According to transition-state theory on r2SCAN+rVV10, the reaction Hf(NMe2)4 → HfC8H24N4(H)* (in which the surface's O-H bond parts, with what it took from the surface in brackets; Hf(NMe2)4 = tetrakis(dimethylamido)hafnium) at a full inhibitor layer of (3-aminopropyl)triethoxysilane (bound by APTES + H* → SiC7H18NO2* + C2H6O; 1.7 per nm²), less one molecule per cell, on amorphous HfO2 with 6.7 OH per nm² (1.19 nm² cell, gas at 10 Pa) (remark: not checked against measurements; from a constrained structure, not a true saddle; one patch of a glass that a learned potential made; the product can fall back, so it assumes a further step that takes 1 s; the reference layer relaxed to a lower form; with estimated vibrations) has a log₁₀ of the net reaction rate per surface site (s⁻¹) at 150 °C, side reactions ignored of 3.8, a log₁₀ of the net reaction rate per surface site (s⁻¹) at 250 °C, side reactions ignored of -0.6 and a log₁₀ of the net reaction rate per surface site (s⁻¹) at 350 °C, side reactions ignored of -3.8.
At the transition-state theory on r2SCAN+rVV10 level, the reaction O-H* + HfCl4 → O-HfCl3* + HCl at a full inhibitor layer of (dimethylamino)dimethyl(3,3,3-trifluoropropyl)silane (bound by SiMe2(C2H4CF3)(NMe2) + H* → SiC5H10F3* + C2H7N; 2.1 per nm²) on a-SiO$_{2}$ (4.1 OH/nm²) (10 Pa gas pressure, 1.45 nm² cell) (remark: not checked against measurements; one patch of a glass that a learned potential made; the slab has a lower form; with estimated vibrations) shows a log₁₀ of the net reaction rate per surface site (s⁻¹) at 150 °C, side reactions ignored of -2.2, a log₁₀ of the net reaction rate per surface site (s⁻¹) at 250 °C, side reactions ignored of -1.9 and a log₁₀ of the net reaction rate per surface site (s⁻¹) at 350 °C, side reactions ignored of -1.6.
At the optB88-vdW//r2SCAN+rVV10 level, the reaction MoO2Cl* + H2 → MoHOCl(OH)* on wurtzite CoO(0001) with 5.7 bridging OH per nm² (a model of cobalt's native oxide), carrying the product of MoO2Cl2 → MoO2Cl* + Cl* (1.40 nm² cell) (remark: not checked against measurements; other bonds change too; this method nearly closes the oxide's gap) shows a reaction barrier from the adsorbed state of 1.57 eV, a ΔE$_{TS}$ (vs. separated reactants) of 1.49 eV and a reaction energy to the adsorbed products, relative to the separated reactants of 0.25 eV.
According to optB88-vdW//r2SCAN+rVV10, the reaction C2H5S* → C2H5* + S* at a full inhibitor layer of diethyl disulfide (bound by Et2S2 → 2 C2H5S*; 2.7 per nm²) on Cu(111) (clean surface) (A = 1.48 nm² per cell) (remark: r2SCAN+rVV10 missed its lab check on layers' densities and losses) has a barrier height of 1.16 eV.
According to transition-state theory on optB88-vdW//r2SCAN+rVV10, the reaction Ru(tmm)(CO)3 → RuC7H6O3* (in which the surface's O-H bond parts; Ru(tmm)(CO)3 = tricarbonyl(trimethylenemethane)ruthenium) at a full inhibitor layer of (dimethylamino)trimethylsilane (bound by SiMe3(NMe2) + H* → SiC3H9* + C2H7N; 2.8 per nm²), less one molecule per cell, on hydroxylated (0001) surface of wurtzite ZnO with 5.6 bridging OH groups per nm² (10 Pa gas pressure, 1.44 nm² cell) (remark: not checked against measurements; other bonds change too; the polar slab has an unscreened field; the product can fall back, so it assumes a further step that takes 1 s; with estimated vibrations) has a log₁₀ of the net reaction rate per surface site (s⁻¹) at 150 °C, side reactions ignored of -1.5, a log₁₀ of the net reaction rate per surface site (s⁻¹) at 250 °C, side reactions ignored of -4.2 and a log₁₀ of the net reaction rate per surface site (s⁻¹) at 350 °C, side reactions ignored of -5.9.
At the optB88-vdW//r2SCAN+rVV10 level, the reaction Hf(NMe2)4 → C8H23HfN4* + H* (by C-H scission; Hf(NMe2)4 = tetrakis(dimethylamido)hafnium) at a full inhibitor layer of 1-octanethiol (bound by OctSH → C8H17S* + ½ H2; 5.7 per nm²), less one molecule per cell, on Ru(0001) (clean surface) (A = 1.57 nm² per cell) (remark: not checked against measurements; from a constrained structure, not a true saddle; the reference layer relaxed to a lower form) shows a ΔE$_{TS}$ (vs. separated reactants) of 2.59 eV, a reaction barrier from the adsorbed state of 3.43 eV and a transition-state energy difference between the inhibited and uninhibited surfaces (inhibited − uninhibited, each at its best site) of 5.32 eV.
At the rev-vdW-DF2//r2SCAN+rVV10 level, the reaction [C4H10O3P]* + Ru(tmm)(CO)3 → [C4H10O3P]Ru(tmm)(CO)2* + CO (Ru(tmm)(CO)3 = tricarbonyl(trimethylenemethane)ruthenium) at a full inhibitor layer of butylphosphonic acid (bound by BuPO3H2 + OH* → PC4H10O3* + H2O; 4.7 per nm²) on a-Ta$_{2}$O$_{5}$ (4.7 OH/nm²) (A = 1.27 nm² per cell) (remark: not checked against measurements; one patch of a glass that a learned potential made; the slab has a lower form) shows a reaction energy to the adsorbed products, relative to the separated reactants of 2.42 eV.
According to rev-vdW-DF2//r2SCAN+rVV10, the reaction SiMe2(nOct)(NMe2) → C12H28NSi* + H* (by C-H scission, on the surface's metal atoms; SiMe2(nOct)(NMe2) = (dimethylamino)dimethyl(octyl)silane) on clean (100)-oriented TiN surface (A = 1.78 nm² per cell) (remark: not checked against measurements) has a reaction energy to the adsorbed products, relative to the separated reactants of -0.63 eV.
According to transition-state theory on rev-vdW-DF2//r2SCAN+rVV10, the reaction [C6H6N]* + HfI4 → I* + [C6H6N]HfI3* at a full inhibitor layer of aniline (bound by aniline → C6H6N* + ½ H2; 2.7 per nm²) on W(110) (clean surface) (10 Pa gas pressure, 1.48 nm² cell) (remark: not checked against measurements; from a constrained structure, not a true saddle; the product can fall back, so it assumes a further step that takes 1 s; the top may be a constrained point on the way into the layer; with estimated vibrations) has a log₁₀ of the net reaction rate per surface site (s⁻¹) at 150 °C, side reactions ignored of 0.4, a log₁₀ of the net reaction rate per surface site (s⁻¹) at 250 °C, side reactions ignored of -2.4 and a log₁₀ of the net reaction rate per surface site (s⁻¹) at 350 °C, side reactions ignored of -4.3.
At the transition-state theory on rev-vdW-DF2//r2SCAN+rVV10 level, H2 adsorbed on amorphous TiO2 with 4.1 OH per nm², carrying the product of O-H* + RuCpEt(CO)2 → O-Ru(C5H5)(CO)2* + C2H6 (1.46 nm² cell, gas at 10 Pa) (remark: not checked against measurements; one patch of a glass that a learned potential made) shows a log10 θ$_{eq}$ of the intact molecule at 250 °C, neglecting reactions of -8.1.
According to optB88-vdW//r2SCAN+rVV10, MoO2Cl2 adsorbed on a full inhibitor layer of trimethoxy(propyl)silane (bound by Si(nPr)(OMe)3 + H* → SiC5H13O2* + CH4O; 2.0 per nm²) on amorphous WO3 with 4.1 OH per nm² (a model of tungsten's native oxide) (1.46 nm² cell) (remark: not checked against measurements; one patch of a glass that a learned potential made) has an E$_{ads}$ of the molecule (negative = bound) of -0.75 eV.
At the optB88-vdW//r2SCAN+rVV10 level, butanethiol adsorbed on clean c-TaN(100), distorted (A = 1.54 nm² per cell) (remark: not checked against measurements; a structure isn't fully relaxed; its electronic state is in doubt; the ideal slab's distortion is peculiar to this cell) shows an E$_{ads}$ of the molecule (negative = bound) of -1.32 eV.